Calculated properties

When CsLiMnS₂ in I4̄m2 is calculated with r2SCAN shifted to the HSE06 gap, the static refractive index n(0) is 2.03, the ε_inf is 4.11, the refractive index at a wavelength of 589 nm is 2.10, the long-wavelength birefringence is 0.100, the 589 nm birefringence is 0.125 and the νd is 20.

When K₃Sc₂NpTe₆ in C2/m is calculated with r2SCAN+rVV10 shifted to the HSE06 gap, the static refractive index n(0) is 2.61, the ε_inf is 6.79, the refractive index at a wavelength of 589 nm is 3.20, the long-wavelength birefringence is 0.316, the 589 nm birefringence is 0.880 and the lowest photon energy with direct absorption coefficient α_dir ≥ 1 μm⁻¹ is 1.83 eV.

When alpha-sulfur in Fddd is calculated with r2SCAN+rVV10 shifted to the HSE06 gap, the static refractive index n(0) is 2.27, the ε_inf is 5.17, the refractive index at a wavelength of 589 nm is 2.39, the long-wavelength birefringence is 0.296, the 589 nm birefringence is 0.350 and the νd is 14. As measured, it has a refractive index of 2.0377 (α, orthorhombic, at 589 nm, orthorhombic) and a size of the birefringence of 0.29 (rhombic, at 589 nm).

When C4H12Br4PtS2 in P21/c is calculated with r2SCAN+rVV10 shifted to the HSE06 gap, the static refractive index n(0) is 2.04, the ε_inf is 4.18, the refractive index at a wavelength of 589 nm is 2.18, the long-wavelength birefringence is 0.073, the 589 nm birefringence is 0.122 and the νd is 8.2.